FeB2 in Pnma by DFT-PBEsol -> energy of formation -0.39 eV per atom
zinc-blende CdTe in F-43m by B3LYP -> net moment 0.00 μB per atom
K2PdAs2 in Cmcm by r2SCAN+rVV10 -> bulk modulus 26 GPa
SrNiAl4 in Cmcm by DFT-r2SCAN -> volume 18.6 Å³ per atom
InAlN2 in Pna21 by DFT-r2SCAN -> bulk modulus 174 GPa
BaCoTeO6 in P312 by r2SCAN+U -> largest atomic moment 0.96 μB, magnetisation 0.00 T, lead of parallel spins over the best other order -1 meV per magnetic atom
CuAu-ordered CuInS2 in P-4m2, (001) face by DFT-r2SCAN -> ionization potential 5.06 eV [measured: CuInS2 (I-42d): ionisation energy = 5.05 eV]
ZrFe4Al in F-43m by r2SCAN, from the optical spectrum -> plasma energy of the free electrons 3.24 eV
Y2TeS2 in P-3m1, (01-13) surface by r2SCAN+rVV10 -> surface energy 0.73 J/m²
BiTiRuO6 in P312 by DFT-r2SCAN -> largest atomic moment 1.54 μB, magnetisation 0.00 T, lead of parallel spins over the best other order -32 meV per magnetic atom
CdSiN2 in Pna21 by r2SCAN+rVV10 -> bulk modulus 194 GPa
AgSbTe in Pnma, temperature: 300 by Boltzmann equation in r2SCAN+rVV10 -> mean width of the phonons, as a share of their frequency, at 300 K by the Boltzmann equation in r2SCAN 4.75 %, share of the lattice thermal conductivity that is tunnelling between modes at 300 K by the Boltzmann equation in r2SCAN 8.10 %
Sr4SnN4 in P-1, (011) face by r2SCAN+U -> surface energy 0.86 J/m²
ScNbNi2Ge2 in R3m by strained cells' levels (r2SCAN, without spin-orbit coupling) -> holes' deformation potential 2.4 eV
Sm2O2S in P-3m1 by DFT-r2SCAN (remark: 4f moments left out) -> net moment 0.00 μB per atom
spinel CoCr2O4 in Fd-3m, temperature: 300 by DFT-PBEsol -> share of the heat-carrying phonons' scattering that is by four-phonon collisions at 300 K by the Boltzmann equation in PBEsol 4.8 %, free path beyond which half of the heat is carried at 300 K by the Boltzmann equation in PBEsol 158.1 nm
ZrTi2N in P63/mmc by DFT-r2SCAN -> volume 15.0 Å³ per atom
MnSb2O6 in P-31m by DFT-HSE06 -> highest vibration at Γ, without the longitudinal shift, in HSE06 679 cm⁻¹, strength of the strongest infrared line in HSE06 2287 km/mol per formula unit, strength per volume of all the infrared lines in HSE06 53.22 km/mol per Å³, share of the strongest infrared line in the strength of all, in HSE06 39 %, frequency of the strongest infrared line in HSE06 530 cm⁻¹
MoIr7 in Fm-3m by DFT-r2SCAN -> volume 14.3 Å³ per atom
RbNa2NbO4 in P21/m, (011) face by DFT-r2SCAN -> ionization potential 4.57 eV
CuIn3P2S2 in P-4m2 by DD-r2SCANH with spin-orbit coupling -> calculated band gap 0.89 eV
LiAlTe2 in I-42d by at 0 K, r2SCAN+rVV10 -> largest clamped Pockels coefficient r 2.50 pm/V, largest clamped n³r 33.1 pm/V, clamped n³r over the permittivity along the field in the best direction 4.35 pm/V
ThCr2Si2-type BaNi2As2 by r2SCAN+rVV10 -> density 6.80 g/cm³, energy above competing phases -8 meV/atom, cohesive energy 4.39 eV/atom, states at Fermi level 0.69 per eV per atom
Li4RhH4 in I4/m by DFT-r2SCAN -> shear modulus 29 GPa, Young's modulus 71 GPa